Al2 Ca2 S5 (P-3m1) | rev-vdW-DF2 (remark: without LO-TO splitting) | maximum zone-center phonon frequency (no LO-TO splitting): 570 cm⁻¹
Ru2 Y3 Zn4 (C2/m), under biaxial strain of +1% in the (001) plane | r²SCAN+D3(BJ)+SOC | calculated band gap: 0.00 eV